First-principles data

formula; symmetry; method; remark; result
In2Ru2O7; Fd-3m; DFT (r2SCAN); has imaginary modes; softest phonon mode frequency (negative if unstable) -39 cm⁻¹
GaPrZn; No. 194; DFT (r2SCAN); has imaginary modes; "softest phonon mode frequency (negative if unstable) -97 cm⁻¹; phonon cutoff frequency 211 cm⁻¹"
Cl2CsHgNO3; No. 194; DFT (r2SCAN); has imaginary modes; "softest phonon mode frequency (negative if unstable) -11 cm⁻¹; phonon cutoff frequency 1383 cm⁻¹; frequency of the highest longitudinal optical (LO) mode at the Γ point 1383 cm⁻¹"
HfLa2N2Se2; No. 139; DFT (r2SCAN); has imaginary modes; "softest phonon mode frequency (negative if unstable) -163 cm⁻¹; phonon cutoff frequency 814 cm⁻¹; frequency of the highest longitudinal optical (LO) mode at the Γ point 625 cm⁻¹"